DFT results

When Au4Zn in I4/mmm is calculated with r2SCAN+D4+SOC, the V/N is 16 Å³/atom.

When AlPS2Se2 in P1, No. 1 is calculated with r2SCAN meta-GGA, the mean electronic dielectric constant ε∞ is 5.277 and the isotropically averaged refractive index n(λ → ∞) is 2.297.

When LaNi3Cu2 in P6/mmm, No. 191 (-2.4% (0001) biaxial strain) is calculated with HISS, the mean density of states in a window of roughly ±0.2 eV centred on EF is 0.275 states/eV per atom, the strain energy per atom is 14.36 meV/atom and the mean in-plane stress σ∥ (positive = tensile) is -6.968 GPa.

We ran HSE06 hybrid DFT on PdZn3 in I4/mmm and found that its mean density of states in a window of roughly ±0.2 eV centred on EF is 0.190 states/eV per atom and its ⟨vF⟩ is 11.44 10⁵ m/s.